At the MS1 level, Zn4SnGeSi2As8 in No. 1 (remark: doubtful: it includes the strain energy of another functional's geometry) shows an energy of mixing from Zn2GeSiAs4 and Zn2SnSiAs4 in the P1 structure of 11.91 meV/atom.